compound & system & functional & Wiberg bond index (WBI) for the Si-H bond to the departing group & net atomic charge of the silicon centre from intrinsic atomic orbitals [e] & leaving-hydrogen IAO charge [e] & Wiberg index for the partially formed Si-O bond \\
\hline
first transition state in the aqueous cleavage of the Si-H bond of Si(GeH3)2F-H (a cluster model of SiGe) by water & 3 further explicit waters, in pure water, associative path; at this point: Si-O forms and 2 H transfers & ωB97M-V/SMD//B3LYP-D4 & 0.90 & 0.83 & -0.18 & 0.50 \\